Q: What does r²SCAN with spin–orbit coupling give for p-type conduction in MgBa$_2$SeO$_6$ (#225)?
A: The Seebeck coefficient (1e+18 cm⁻³ doping, 300 K) is 751 μV/K, the Seebeck coefficient (1e+19 cm⁻³ doping, 300 K) is 552 μV/K, the Seebeck coefficient (1e+20 cm⁻³ doping, 300 K) is 356 μV/K and the Seebeck coefficient (1e+21 cm⁻³ doping, 300 K) is 168 μV/K.

Q: What does r²SCAN with spin–orbit coupling give for p-type conduction in barium fluoride BaF$_4$ (#11)?
A: The Seebeck coefficient (1e+18 cm⁻³ doping, 300 K) is 777 μV/K, the Seebeck coefficient (1e+19 cm⁻³ doping, 300 K) is 578 μV/K, the Seebeck coefficient (1e+20 cm⁻³ doping, 300 K) is 380 μV/K and the Seebeck coefficient (1e+21 cm⁻³ doping, 300 K) is 184 μV/K.

Task: estimate the r²SCAN with spin–orbit coupling result for holes in Mg3V2O8 (R-3m).
Answer: Seebeck coefficient (1e+18 cm⁻³ doping, 300 K) 766 μV/K, Seebeck coefficient (1e+19 cm⁻³ doping, 300 K) 568 μV/K, Seebeck coefficient (1e+20 cm⁻³ doping, 300 K) 370 μV/K and Seebeck coefficient (1e+21 cm⁻³ doping, 300 K) 174 μV/K

Task: estimate the HSE06 result for p-type conduction in Er-Ag-Sn compound ErAgSn (#186).
Answer: Seebeck coefficient (1e+18 cm⁻³ doping, 300 K) -11 μV/K, Seebeck coefficient (1e+19 cm⁻³ doping, 300 K) -11 μV/K, Seebeck coefficient (1e+20 cm⁻³ doping, 300 K) -10 μV/K and Seebeck coefficient (1e+21 cm⁻³ doping, 300 K) 6 μV/K

Task: estimate the r²SCAN with spin–orbit coupling result for p-type conduction in As$_2$Te$_3$O$_{11}$ (#2).
Answer: Seebeck coefficient (1e+18 cm⁻³ doping, 300 K) 640 μV/K, Seebeck coefficient (1e+19 cm⁻³ doping, 300 K) 442 μV/K, Seebeck coefficient (1e+20 cm⁻³ doping, 300 K) 249 μV/K and Seebeck coefficient (1e+21 cm⁻³ doping, 300 K) 94 μV/K

Q: What does HSE06 with spin–orbit coupling give for mobile electrons in BaAsS$_3$ (#14)?
A: The Seebeck coefficient (1e+18 cm⁻³ doping, 300 K) is -686 μV/K, the Seebeck coefficient (1e+19 cm⁻³ doping, 300 K) is -488 μV/K, the Seebeck coefficient (1e+20 cm⁻³ doping, 300 K) is -291 μV/K and the Seebeck coefficient (1e+21 cm⁻³ doping, 300 K) is -106 μV/K.

Q: What does r²SCAN with spin–orbit coupling give for mobile electrons in Na$_2$KBN$_2$ (#139)?
A: The Seebeck coefficient (1e+18 cm⁻³ doping, 300 K) is -390 μV/K, the Seebeck coefficient (1e+19 cm⁻³ doping, 300 K) is -200 μV/K and the Seebeck coefficient (1e+20 cm⁻³ doping, 300 K) is -62 μV/K.

Task: estimate the r²SCAN with spin–orbit coupling result for p-type conduction in RhTeCl (#12) (remark: The undoped crystal's own electrons and holes change the coefficient by 10 μV/K or more up to 10¹⁸ per cm³ at 600 K and up to 10¹⁹ at 900 K, and the second set's often at heavier doping and lower temperature too. Those values, of which some even have their sign reversed, hang on the gap, and on giving electrons and holes the same relaxation time. r2SCAN usually makes a gap too narrow. HSE06 gives these bands a gap of 1.63 eV).
Answer: Seebeck coefficient (1e+18 cm⁻³ doping, 300 K) 623 μV/K, Seebeck coefficient (1e+19 cm⁻³ doping, 300 K) 426 μV/K, Seebeck coefficient (1e+20 cm⁻³ doping, 300 K) 235 μV/K and Seebeck coefficient (1e+21 cm⁻³ doping, 300 K) 88 μV/K

Task: estimate the r²SCAN with spin–orbit coupling result for electrons in Ba3Si6O9N4 (P3).
Answer: Seebeck coefficient (1e+18 cm⁻³ doping, 300 K) -390 μV/K, Seebeck coefficient (1e+19 cm⁻³ doping, 300 K) -200 μV/K and Seebeck coefficient (1e+20 cm⁻³ doping, 300 K) -63 μV/K

Task: estimate the HSE06 with spin–orbit coupling result for p-type conduction in rubidium barium molybdenum oxide Rb$_2$BaMo$_2$O$_8$ (#166) (remark: The holes are so heavy that they may hop rather than move in bands, which the calculation assumes).
Answer: Seebeck coefficient (1e+18 cm⁻³ doping, 300 K) 731 μV/K, Seebeck coefficient (1e+19 cm⁻³ doping, 300 K) 533 μV/K, Seebeck coefficient (1e+20 cm⁻³ doping, 300 K) 337 μV/K and Seebeck coefficient (1e+21 cm⁻³ doping, 300 K) 165 μV/K

Q: What does r²SCAN with spin–orbit coupling give for mobile electrons in IO$_2$F (#19)?
A: The Seebeck coefficient (1e+18 cm⁻³ doping, 300 K) is -540 μV/K, the Seebeck coefficient (1e+19 cm⁻³ doping, 300 K) is -342 μV/K, the Seebeck coefficient (1e+20 cm⁻³ doping, 300 K) is -148 μV/K and the Seebeck coefficient (1e+21 cm⁻³ doping, 300 K) is -35 μV/K.

Task: estimate the r²SCAN with spin–orbit coupling result for p-type conduction in AgLa$_3$GeS$_7$ (#173).
Answer: Seebeck coefficient (1e+18 cm⁻³ doping, 300 K) 587 μV/K, Seebeck coefficient (1e+19 cm⁻³ doping, 300 K) 391 μV/K, Seebeck coefficient (1e+20 cm⁻³ doping, 300 K) 210 μV/K and Seebeck coefficient (1e+21 cm⁻³ doping, 300 K) 65 μV/K

Task: estimate the HSE06 with spin–orbit coupling result for mobile electrons in cesium sodium thallium fluoride Cs$_2$NaTlF$_6$ (#225).
Answer: Seebeck coefficient (1e+18 cm⁻³ doping, 300 K) -454 μV/K, Seebeck coefficient (1e+19 cm⁻³ doping, 300 K) -260 μV/K, Seebeck coefficient (1e+20 cm⁻³ doping, 300 K) -97 μV/K and Seebeck coefficient (1e+21 cm⁻³ doping, 300 K) -23 μV/K

Q: What does HSE06 with spin–orbit coupling give for p-type conduction in MgSeO$_4$ (#62)?
A: The Seebeck coefficient (1e+18 cm⁻³ doping, 300 K) is 674 μV/K, the Seebeck coefficient (1e+19 cm⁻³ doping, 300 K) is 476 μV/K, the Seebeck coefficient (1e+20 cm⁻³ doping, 300 K) is 281 μV/K and the Seebeck coefficient (1e+21 cm⁻³ doping, 300 K) is 111 μV/K.

Q: What does HSE06 with spin–orbit coupling give for p-type conduction in alpha-quartz-type GaAsO$_4$ (#152) (remark: The holes are so heavy that they may hop rather than move in bands, which the calculation assumes)?
A: The Seebeck coefficient (1e+18 cm⁻³ doping, 300 K) is 835 μV/K, the Seebeck coefficient (1e+19 cm⁻³ doping, 300 K) is 636 μV/K, the Seebeck coefficient (1e+20 cm⁻³ doping, 300 K) is 438 μV/K and the Seebeck coefficient (1e+21 cm⁻³ doping, 300 K) is 237 μV/K.

Q: What does HSE06 with spin–orbit coupling give for mobile electrons in barium strontium magnesium arsenide BaSrMgAs$_2$ (#36)?
A: The Seebeck coefficient (1e+18 cm⁻³ doping, 300 K) is -390 μV/K, the Seebeck coefficient (1e+19 cm⁻³ doping, 300 K) is -201 μV/K and the Seebeck coefficient (1e+20 cm⁻³ doping, 300 K) is -63 μV/K.

Task: estimate the r²SCAN with spin–orbit coupling result for mobile electrons in NaCaSiO$_4$H (#4).
Answer: Seebeck coefficient (1e+18 cm⁻³ doping, 300 K) -397 μV/K, Seebeck coefficient (1e+19 cm⁻³ doping, 300 K) -207 μV/K and Seebeck coefficient (1e+20 cm⁻³ doping, 300 K) -66 μV/K

Task: estimate the HSE06 with spin–orbit coupling result for p-type conduction in strontium yttrium sulfide SrY$_2$S$_4$ (#62).
Answer: Seebeck coefficient (1e+18 cm⁻³ doping, 300 K) 509 μV/K, Seebeck coefficient (1e+19 cm⁻³ doping, 300 K) 313 μV/K, Seebeck coefficient (1e+20 cm⁻³ doping, 300 K) 133 μV/K and Seebeck coefficient (1e+21 cm⁻³ doping, 300 K) 45 μV/K

Task: estimate the r²SCAN with spin–orbit coupling result for mobile electrons in FePSe (#14) (remark: The undoped crystal's own electrons and holes change the coefficient by 10 μV/K or more up to 10¹⁹ per cm³ at 900 K, and the second set's often at heavier doping and lower temperature too. Those values hang on the gap, and on giving electrons and holes the same relaxation time. r2SCAN usually makes a gap too narrow).
Answer: Seebeck coefficient (1e+18 cm⁻³ doping, 300 K) -767 μV/K, Seebeck coefficient (1e+19 cm⁻³ doping, 300 K) -569 μV/K, Seebeck coefficient (1e+20 cm⁻³ doping, 300 K) -372 μV/K and Seebeck coefficient (1e+21 cm⁻³ doping, 300 K) -188 μV/K

Task: estimate the HSE06 with spin–orbit coupling result for mobile electrons in SrAs$_2$O$_6$ (#193).
Answer: Seebeck coefficient (1e+18 cm⁻³ doping, 300 K) -396 μV/K, Seebeck coefficient (1e+19 cm⁻³ doping, 300 K) -205 μV/K and Seebeck coefficient (1e+20 cm⁻³ doping, 300 K) -66 μV/K

Q: What does HSE06 with spin–orbit coupling give for electrons in C12H2AgBr2N4 (P-1)?
A: The Seebeck coefficient (1e+18 cm⁻³ doping, 300 K) is -621 μV/K, the Seebeck coefficient (1e+19 cm⁻³ doping, 300 K) is -423 μV/K, the Seebeck coefficient (1e+20 cm⁻³ doping, 300 K) is -229 μV/K and the Seebeck coefficient (1e+21 cm⁻³ doping, 300 K) is -47 μV/K.

Task: estimate the HSE06 with spin–orbit coupling result for mobile electrons in monoclinic RbH$_2$PO$_4$ (#11).
Answer: Seebeck coefficient (1e+18 cm⁻³ doping, 300 K) -402 μV/K, Seebeck coefficient (1e+19 cm⁻³ doping, 300 K) -212 μV/K and Seebeck coefficient (1e+20 cm⁻³ doping, 300 K) -67 μV/K

Task: estimate the r²SCAN with spin–orbit coupling result for mobile electrons in zinc blende Ge$_{0.5}$Si$_{0.5}$ (remark: The undoped crystal's own electrons and holes change the coefficient by 10 μV/K or more up to 10¹⁹ per cm³ at 900 K, and the second set's often at heavier doping and lower temperature too. Those values hang on the gap, and on giving electrons and holes the same relaxation time. r2SCAN usually makes a gap too narrow. HSE06 gives these bands a gap of 1.04 eV).
Answer: Seebeck coefficient (1e+18 cm⁻³ doping, 300 K) -514 μV/K, Seebeck coefficient (1e+19 cm⁻³ doping, 300 K) -318 μV/K, Seebeck coefficient (1e+20 cm⁻³ doping, 300 K) -138 μV/K and Seebeck coefficient (1e+21 cm⁻³ doping, 300 K) -38 μV/K

Q: What does r²SCAN with spin–orbit coupling give for electrons in BaSr2CaSb2O (I4mm)?
A: The Seebeck coefficient (1e+18 cm⁻³ doping, 300 K) is -345 μV/K, the Seebeck coefficient (1e+19 cm⁻³ doping, 300 K) is -163 μV/K and the Seebeck coefficient (1e+20 cm⁻³ doping, 300 K) is -49 μV/K.

Q: What does HSE06 with spin–orbit coupling give for holes in SrBiS2F (P4/nmm)?
A: The Seebeck coefficient (1e+18 cm⁻³ doping, 300 K) is 532 μV/K, the Seebeck coefficient (1e+19 cm⁻³ doping, 300 K) is 333 μV/K, the Seebeck coefficient (1e+20 cm⁻³ doping, 300 K) is 127 μV/K and the Seebeck coefficient (1e+21 cm⁻³ doping, 300 K) is 19 μV/K.

Task: estimate the r²SCAN with spin–orbit coupling result for mobile electrons in yttrium niobium oxide Y$_3$NbO$_7$ (#2).
Answer: Seebeck coefficient (1e+18 cm⁻³ doping, 300 K) -648 μV/K, Seebeck coefficient (1e+19 cm⁻³ doping, 300 K) -449 μV/K, Seebeck coefficient (1e+20 cm⁻³ doping, 300 K) -252 μV/K and Seebeck coefficient (1e+21 cm⁻³ doping, 300 K) -78 μV/K

Task: estimate the r²SCAN with spin–orbit coupling result for p-type conduction in Ag$_2$Si$_2$O$_5$ (#60).
Answer: Seebeck coefficient (1e+18 cm⁻³ doping, 300 K) 708 μV/K, Seebeck coefficient (1e+19 cm⁻³ doping, 300 K) 510 μV/K, Seebeck coefficient (1e+20 cm⁻³ doping, 300 K) 315 μV/K and Seebeck coefficient (1e+21 cm⁻³ doping, 300 K) 139 μV/K

Task: estimate the r²SCAN with spin–orbit coupling result for mobile electrons in potassium lead oxide K$_2$Pb$_2$O$_3$ (#199).
Answer: Seebeck coefficient (1e+18 cm⁻³ doping, 300 K) -420 μV/K, Seebeck coefficient (1e+19 cm⁻³ doping, 300 K) -225 μV/K, Seebeck coefficient (1e+20 cm⁻³ doping, 300 K) -80 μV/K and Seebeck coefficient (1e+21 cm⁻³ doping, 300 K) -25 μV/K

Q: What does HSE06 with spin–orbit coupling give for electrons in C7H5KOS (C2/c)?
A: The Seebeck coefficient (1e+18 cm⁻³ doping, 300 K) is -558 μV/K, the Seebeck coefficient (1e+19 cm⁻³ doping, 300 K) is -360 μV/K, the Seebeck coefficient (1e+20 cm⁻³ doping, 300 K) is -170 μV/K and the Seebeck coefficient (1e+21 cm⁻³ doping, 300 K) is -57 μV/K.

Q: What does HSE06 with spin–orbit coupling give for mobile electrons in potassium lutetium sulfide KLuS$_2$ (#166)?
A: The Seebeck coefficient (1e+18 cm⁻³ doping, 300 K) is -530 μV/K, the Seebeck coefficient (1e+19 cm⁻³ doping, 300 K) is -334 μV/K, the Seebeck coefficient (1e+20 cm⁻³ doping, 300 K) is -152 μV/K and the Seebeck coefficient (1e+21 cm⁻³ doping, 300 K) is -41 μV/K.

Task: estimate the r²SCAN with spin–orbit coupling result for mobile electrons in Te$_2$SO$_7$ (#31).
Answer: Seebeck coefficient (1e+18 cm⁻³ doping, 300 K) -602 μV/K, Seebeck coefficient (1e+19 cm⁻³ doping, 300 K) -405 μV/K, Seebeck coefficient (1e+20 cm⁻³ doping, 300 K) -222 μV/K and Seebeck coefficient (1e+21 cm⁻³ doping, 300 K) -89 μV/K

Q: What does r²SCAN with spin–orbit coupling give for holes in LiCa2SiN3 (P21/c)?
A: The Seebeck coefficient (1e+18 cm⁻³ doping, 300 K) is 759 μV/K, the Seebeck coefficient (1e+19 cm⁻³ doping, 300 K) is 560 μV/K, the Seebeck coefficient (1e+20 cm⁻³ doping, 300 K) is 362 μV/K and the Seebeck coefficient (1e+21 cm⁻³ doping, 300 K) is 166 μV/K.